isolated neutral N–Mo atom pair, pair energy minus the sum of the isolated-atom energies, lowest state found
functional: scalar-relativistic CCSD(T)
remark: not checked against measurements
interaction energy (0.3 Å apart): 2384.3 eV
interaction energy (0.35 Å apart): 1619.7 eV
interaction energy (0.4 Å apart): 1138.1 eV
interaction energy (0.45 Å apart): 824.9 eV
interaction energy (0.5 Å apart): 612.9 eV
interaction energy (0.6 Å apart): 350.1 eV